DFT results

## a-Al2O3 (7.2 OH/nm²), reaction O-[C2H6ClSi]* + MoCl5 → O-MoCl4* + [C2H6ClSi]Cl at a full inhibitor layer of dichlorodimethylsilane (bound by SiMe2Cl2 + H* → SiC2H6Cl* + HCl; 3.6 per nm²), less one molecule per cell,, supercell area 1.11 nm², p_gas = 10 Pa
transition-state theory on HSE06-D3(BJ)//r²SCAN+rVV10 results
remark: not checked against measurements; an unconfirmed saddle; one patch of a glass that a learned potential made; the slab has a lower form; with estimated vibrations
log k (base 10, k in s⁻¹) for the surface reaction from the adsorbed state at 400 °C: 0.4

## a-SiO2 (4.1 OH nm⁻²) with adsorbed Mo(CO)5 formed from Mo(CO)6 by release of CO, reaction Mo(CO)5* + H2 → Mo(CO)4(H2)* + CO, supercell area 1.45 nm², p_gas = 10 Pa
transition-state theory on optB88-vdW//r²SCAN+rVV10 results
remark: not checked against measurements; a higher saddle may lie on the way; an unconfirmed saddle; from a constrained structure, not a true saddle; one patch of a glass that a learned potential made; the slab has a lower form
log k (base 10, k in s⁻¹) for the surface reaction from the adsorbed state at 250 °C: -1.6